DFT results

Task: estimate the r2SCAN+rVV10 result for a loss peak (mostly the symmetric Si-H stretch of SiH3 bonded to Ge) in the infrared difference spectrum (after less before, reacting groups only, field normal to the surface, 20 cm-1 line width) of the step SiH3* → SiH* + H2(g) (at two bonded surface atoms (Ge-SiH3 and Ge-H)) on otherwise H-passivated (110) surface of Si (simulation cell of 1.3 nm²) (remark: the product may have lower forms).
Answer: ω_harm 2195 cm^-1

Task: estimate the rev-vdW-DF2 result for the band of the antisymmetric Si-O stretch of O bonded to two Si (one mode per cell) at the reacting site after the step O-H* + Si2Cl6 → O-Si(SiCl3)Cl2* + HCl (SiCl3 = trichlorosilyl) on a-SiO2 with 4.1 surface OH sites per nm² (simulation cell of 1.5 nm²) (remark: such values missed their lab check in r2SCAN+rVV10; one small patch, and a learned potential made the glass; the product may have lower forms).
Answer: ω_harm 1103 cm^-1